DFT results

| compound | symmetry | functional | result |
|---|---|---|---|
| BaCuScSe3 | P21/m | r2SCAN+rVV10 | effective mass of holes in the b direction 0.39 m_0; hole effective mass along a direction 11° from [101] 1.9 m_0; hole effective mass along a direction 6° from [10−1] 8.6 m_0 |
| PSe | C2/m | r2SCAN+rVV10 | hole band mass in a direction inclined at 3° to [001] 0.41 m_0; effective mass of holes in the b direction 1.4 m_0; effective hole mass along a direction tilted 3° from the normal to the b–c plane 1.6 m_0 |
| Ag2BaSiTe2Se2 | C2 | r2SCAN+rVV10 | hole effective mass at 8 degrees from the direction perpendicular to the ab plane 0.23 m_0; effective mass of holes in the b direction 0.29 m_0; effective hole mass along a direction 8° from the a axis 0.63 m_0 |
| C8H16N2S4 | P21/c | r2SCAN+rVV10 | hole effective mass along the a axis 9.6 m_0; effective mass of holes in the b direction 15 m_0 |